Calculated properties

Calculations on Ni2AgS4 (P2/m) (at 9 GPa) with r2SCAN yield a distance from S to its farthest first-shell neighbor of 2.636 angstrom and a ΔV/V of -9.137 %.
Calculations on BaTiS4 (C2/c) (-2% biaxial strain in the (100) plane) with r2SCAN yield a distance from S to its farthest first-shell neighbor of 2.233 angstrom and a strain perpendicular to the (100) plane of 1.528 %.
With rVV10, we obtain for C20H8N2S4 (P21) (at 6 GPa) a distance from S to its farthest first-shell neighbor of 1.743 angstrom and a ΔV/V of -17.94 %.
Calculations on S (elemental sulfur) (P2_1/c) (at 3 GPa) with HSE06+D3 yield a distance from S to its farthest first-shell neighbor of 2.051 angstrom and a ΔV/V of -21.15 %.
Calculations on Ag4SiGeS6 (P1) with r2SCAN yield a distance from S to its farthest first-shell neighbor of 2.617 angstrom.
With rev-vdW-DF2, we obtain for TlSeS (P2_1/c) (at 3 GPa) a distance from S to its farthest first-shell neighbor of 2.579 angstrom.
With HSE06+D3, we obtain for Sn2ZrS4Se2 (C2/m) (+1.5% biaxial strain in the (001) plane) a distance from S to its farthest first-shell neighbor of 2.608 angstrom and a strain perpendicular to the (001) plane of -0.950 %.
Calculations on orpiment (arsenious sulfide) (-1.2% uniaxial strain along [001]) with r²SCAN+D3(BJ) yield a distance from S to its farthest first-shell neighbor of 2.291 angstrom and an average strain perpendicular to the loading direction of 0.537 %.
With rVV10, we obtain for C51H33Cl3O4S4 (P1) (at 2 GPa) a distance from S to its farthest first-shell neighbor of 1.761 angstrom and a ΔV/V of -8.852 %.